At the r²SCAN+rVV10 with independent particles and HSE06's gap, at 589 nm level, Tm7P3S6 (P-31m) (gap: HSE06, wavelength: 589, thickness: 500) (remark: 4f levels left out) shows a refractive index at 589 nm, if that lies below the direct gap of 3.54 and a birefringence at 589 nm, if that lies below the direct gap of 0.552.
According to r²SCAN, the (103) surface of Ti2ReBe (P4/mmm) has a surface energy of 2.67 J/m2.
At the r²SCAN level, monoclinic SrLaZnSbO6 (Pc) shows a net moment of 0.00 μB/atom.
At the r²SCAN level, LaTiN2 (Pmmn) shows a bulk modulus of 170 GPa.
At the r²SCAN+U level, triclinic Li2Al2VO5 (P-1) shows a largest atomic moment of 2.20 μB, a magnetisation of 0.00 T and a lead of parallel spins over the best other order of -189 meV per magnetic atom.
At the BEEF-vdW level, pyrochlore Gd2Hf2O7 shows a net moment of 0.00 μB/atom.
According to r²SCAN+U, a (010)-oriented triclinic Ni4V9O27 surface (P-1) (on: anion) has an adsorption energy of H on an anion of -2.72 eV.
According to RPBE, the (110) surface of Co3Si (Fm-3m) (slab: large) has an adsorption energy of N by RPBE of -0.37 eV, an adsorption energy of O by RPBE of 0.06 eV and an adsorption energy of N less that of O by RPBE of -0.43 eV.
At the LDA level, tetragonal Pt5PbBi (I4/mmm) shows a volume of 17.4 Å³/atom.
According to r²SCAN+rVV10, monoclinic Ga3AsS3 (Cc) has a net moment of 0.00 μB/atom.
At the r²SCAN+rVV10 level, monoclinic ordered As2Se1.5S1.5 (Cm) shows an energy of formation of -0.12 eV/atom.
At the r²SCAN level, orthorhombic Ba3InO (Imma) (remark: the magnetic order is undecided) shows a largest atomic moment of 0.24 μB, a magnetisation of 0.05 T, a size of the spin polarisation at Fermi level of 40 % and a lead of parallel spins over the best other order of 1 meV per magnetic atom.